DFT results

At the transition-state theory on r2SCAN+rVV10 level, the reaction N2H4 → NHNH2* + H* (dissociative adsorption) on bare Au(111) (1.16 nm² cell) (remark: this method missed its lab check on barriers) shows a log10 k (s⁻¹) for barrier crossing from the adsorbed state, 400 °C of 2.4.
According to HSE06-D3//r2SCAN+rVV10, WF6/Ge(111)-(2×2) adatom/rest-atom reconstruction (bare) (associative (non-dissociative) adsorption at 0.60 nm⁻²) (remark: the same calculation in r2SCAN+rVV10 missed its lab check) has an adsorption energy (negative if bound) of -0.71 eV.